formula & space group & method & heat of formation [eV per atom] \\
\hline
tetragonal NaBiS2 & I41/amd, No. 141 & PBE+D3 & -0.81 \\
monoclinic NiPS3 & C2/m, No. 12 & rev-vdW-DF2 & -0.35 \\